Task: estimate the r2SCAN meta-GGA result for Hg2 Na3 [P4$_2$/mnm, No. 136].
Answer: states at Fermi level with spin-orbit coupling 0.44 per eV per atom

Task: estimate the r²SCAN + SOC result for Mn1 Se1 [P4/nmm, No. 129].
Answer: magnetic anisotropy constant 1.08 MJ/m³ and magnetic anisotropy energy 0.31 meV per magnetic atom